{"formula": "Cu", "sg": "Fm-3m", "case": "unsupported nanowire of diameter 1.99 nm with its axis along [110], made, 69 atoms per unit cell", "xc": "PBEsol on rescaled r2SCAN geometries", "density of states at the Fermi level [states/(eV atom)]": 0.348}
{"formula": "Pt", "sg": "Fm-3m", "case": "unsupported 4.98-nm-thick nanosheet with (111) faces, made, 22 monolayers", "xc": "r2SCAN on rescaled PBEsol geometries", "density of states at the Fermi level [states/(eV atom)]": 1.98}
{"formula": "Ir", "sg": "Fm-3m", "case": "unsupported 1.11-nm-thick nanosheet with (111) faces, made, thickness: 5 atomic layers, adsorbate: F (ordered, top side only), coverage: 7.8 atoms/nm²", "xc": "r²SCAN", "density of states at the Fermi level (per atom of the conductor) [states/(eV atom)]": 1.04}
{"formula": "amorphous Ti80Si20", "case": "melt-quenched", "xc": "LDA on PBEsol geometries", "remark": "a learned potential made the glass", "density of states at the Fermi level [states/(eV atom)]": 1.2}
{"formula": "Os", "sg": "P63/mmc", "case": "unsupported nanowire of diameter 0.55 nm with its axis along [10-10], made, 8 atoms per unit cell", "xc": "PBEsol on rescaled r2SCAN geometries", "remark": "functionals differ widely on its moments; its moments gain little, and may vanish with more k-points", "density of states at the Fermi level [states/(eV atom)]": 1.00}
{"formula": "MoP", "sg": "P-6m2", "case": "free-standing 0.8 nm thick (0001) film, 5 atomic layers, both faces Mo-terminated, with 5.5 Cl atoms/nm² adsorbed in an ordered layer on the top face", "xc": "PBEsol on rescaled r2SCAN geometries", "density of states at the Fermi level (per atom of the conductor) [states/(eV atom)]": 1.05}
{"formula": "CoSi2", "sg": "Fm-3m", "case": "unsupported nanowire of diameter 0.46 nm with its axis along [110], made, 5 atoms/cell, cell formula Co2Si3", "xc": "PBEsol on rescaled r2SCAN geometries", "remark": "functionals differ widely on its moments", "density of states at the Fermi level [states/(eV atom)]": 0.794}
{"formula": "W", "sg": "Im-3m", "case": "unsupported 1.83-nm-thick nanosheet with (111) faces, made, 20 monolayers", "xc": "r²SCAN", "density of states at the Fermi level [states/(eV atom)]": 0.383}
{"formula": "CoSi", "sg": "P213", "case": "unsupported 0.88-nm-thick nanosheet with (100) faces, made, 16 layers of atoms, each face ending in cobalt and silicon, cut 0.87 Å above the Co/Si layer beneath", "xc": "r²SCAN", "remark": "magnetic here, unlike the bulk, perhaps spuriously; functionals differ widely on its moments", "density of states at the Fermi level [states/(eV atom)]": 0.223}
{"formula": "TiSi2", "sg": "Fddd", "case": "random distribution of P on the Si sublattice, 2.9 defects per 100 lattice sites, i.e. 4% of the Si sublattice", "xc": "PBEsol", "density of states at the Fermi level [states/(eV atom)]": 0.36}
{"formula": "MoSi2", "sg": "I4/mmm", "case": "unsupported nanowire of diameter 0.46 nm with its axis along [100], made, 4 atoms/cell, cell formula Mo2Si2", "xc": "RPBE on rescaled r2SCAN geometries", "remark": "functionals differ widely on its moments", "density of states at the Fermi level [states/(eV atom)]": 0.686}
{"formula": "NbAs", "sg": "I41md", "case": "free-standing 0.43 nm diameter [110] nanowire, 4 atoms per repeat, as Nb2As2", "xc": "RPBE on rescaled r2SCAN geometries", "density of states at the Fermi level [states/(eV atom)]": 0.428}
{"formula": "WC", "sg": "P-6m2", "case": "unsupported 1.75-nm-thick nanosheet with (11-20) faces, made, 12 monolayers", "xc": "r²SCAN", "remark": "magnetic here, unlike the bulk, perhaps spuriously; functionals differ widely on its moments", "density of states at the Fermi level [states/(eV atom)]": 0.194}
{"formula": "Al3Zr", "sg": "Pm-3m", "case": "random distribution of Al on the Zr sublattice, 5.8 defects per 100 lattice sites, i.e. 23% of the Zr sublattice", "xc": "r2SCAN on PBEsol geometries", "density of states at the Fermi level [states/(eV atom)]": 0.35}
{"formula": "Rh", "sg": "Fm-3m", "case": "unsupported 1.1-nm-thick nanosheet with (111) faces, made, thickness: 5 atomic layers, adsorbate: Cl (ordered, top side only), coverage: 8 atoms/nm²", "xc": "RPBE on rescaled r2SCAN geometries", "density of states at the Fermi level (per atom of the conductor) [states/(eV atom)]": 1.64}
{"formula": "RhAl", "sg": "Pm-3m", "case": "randomly located hydrogen interstitial defects (H_i), 11.8 defects per 100 lattice sites", "xc": "PBEsol", "density of states at the Fermi level [states/(eV atom)]": 0.37}
{"formula": "Ru2Al3", "sg": "I4/mmm", "case": "random distribution of Ru on the Al sublattice, 6.0 defects per 100 lattice sites, i.e. 10% of the Al sublattice", "xc": "LDA on PBEsol geometries", "remark": "run without spin, though such a defect may be magnetic", "density of states at the Fermi level [states/(eV atom)]": 0.53}
{"formula": "TaN", "sg": "Fm-3m", "case": "randomly placed Si atoms on Ta sites, 12.0 per 100 lattice sites, or 24% of the Ta sites", "xc": "r2SCAN on PBEsol geometries", "remark": "the perfect host distorts too; many defects may have changed form on relaxing", "density of states at the Fermi level [states/(eV atom)]": 0.24}
{"formula": "NiAl", "sg": "Pm-3m", "case": "unsupported nanowire of diameter 2.14 nm with its axis along [100], made, 88 atoms/cell, cell formula Al44Ni44", "xc": "r²SCAN", "density of states at the Fermi level [states/(eV atom)]": 0.461}
{"formula": "amorphous phase of Cu50Si50", "case": "amorphized by a melt-quench cycle", "xc": "PBEsol", "remark": "a learned potential made the glass", "density of states at the Fermi level [states/(eV atom)]": 0.28}
{"formula": "RuAl", "sg": "Pm-3m", "case": "free-standing 1.12 nm thick (111) film, 13 atomic layers, both faces Al-terminated, with 6.5 Cl atoms/nm² adsorbed in an ordered layer on the top face", "xc": "r²SCAN", "density of states at the Fermi level (per atom of the conductor) [states/(eV atom)]": 0.928}
{"formula": "Ru", "sg": "P63/mmc", "case": "unsupported 0.64-nm-thick nanosheet with (0001) faces, made, 3 monolayers", "xc": "RPBE on rescaled r2SCAN geometries", "density of states at the Fermi level [states/(eV atom)]": 1.03}
{"formula": "NiSi", "sg": "Pnma", "case": "unsupported nanowire of diameter 0.57 nm with its axis along [001], made, 12 atoms/cell, cell formula Ni6Si6", "xc": "RPBE on rescaled r2SCAN geometries", "remark": "partly reconstructed from the ideal cut; functionals differ widely on its moments; its moments gain little, and may vanish with more k-points", "density of states at the Fermi level [states/(eV atom)]": 0.990}
{"formula": "W2N", "sg": "I41/amd", "case": "randomly distributed N vacancies, 12.0 defects per 100 lattice sites, i.e. 36% of the N sublattice", "xc": "PBEsol", "density of states at the Fermi level [states/(eV atom)]": 0.53}
{"formula": "Al8Mo3", "sg": "C2/m", "case": "randomly distributed Mo vacancies, 6.1 defects per 100 lattice sites, i.e. 22% of the Mo sublattice", "xc": "PBEsol", "density of states at the Fermi level [states/(eV atom)]": 0.25}
{"formula": "CuAl2", "sg": "I4/mcm", "case": "unsupported 2.9-nm-thick nanosheet with (100) faces, made, 29 atomic layers, symmetric Al termination, as-cut d_12 = 1.09 Å to the subsurface Al layer", "xc": "PBEsol on rescaled r2SCAN geometries", "density of states at the Fermi level [states/(eV atom)]": 0.357}
{"formula": "Nb", "sg": "Im-3m", "case": "unsupported nanowire of diameter 1.34 nm with its axis along [110], made, 36 atoms per unit cell", "xc": "PBEsol on rescaled r2SCAN geometries", "remark": "functionals differ widely on its moments", "density of states at the Fermi level [states/(eV atom)]": 1.40}
{"formula": "ZrN", "sg": "Fm-3m", "case": "unsupported nanowire of diameter 0.81 nm with its axis along [110], made, 14 atoms/cell, cell formula Zr7N7", "xc": "r²SCAN", "remark": "magnetic here, unlike the bulk, perhaps spuriously; a lower magnetic state may have been missed", "density of states at the Fermi level [states/(eV atom)]": 0.206}
{"formula": "amorphous phase of Rh80B20", "case": "amorphized by a melt-quench cycle", "xc": "PBEsol", "remark": "a learned potential made the glass", "density of states at the Fermi level [states/(eV atom)]": 1.2}
{"formula": "PtAl", "sg": "P213", "case": "unsupported nanowire of diameter 0.95 nm with its axis along [100], made, 24 atoms/cell, cell formula Al12Pt12", "xc": "r²SCAN", "density of states at the Fermi level [states/(eV atom)]": 0.419}
{"formula": "Al3Ti", "sg": "I4/mmm", "case": "unsupported 1.14-nm-thick nanosheet with (112) faces, made, D022 structure, 5 atomic layers", "xc": "RPBE on rescaled r2SCAN geometries", "remark": "functionals differ widely on its moments", "density of states at the Fermi level [states/(eV atom)]": 0.555}
{"formula": "Mo", "sg": "Im-3m", "case": "unsupported nanowire of diameter 1.18 nm with its axis along [111], made, 19 atoms per unit cell", "xc": "PBEsol + non-self-consistent spin-orbit coupling on rescaled r2SCAN geometries", "density of states at the Fermi level [states/(eV atom)]": 0.956}